trigonal Se (space group P3121), +4.5% biaxial strain in the (0001) plane | PET-OMat-S+D3(BJ) (machine-learned potential) | strain energy per atom 9.067 meV atom⁻¹ | avg. in-plane stress (+ = tension) 1.155 GPa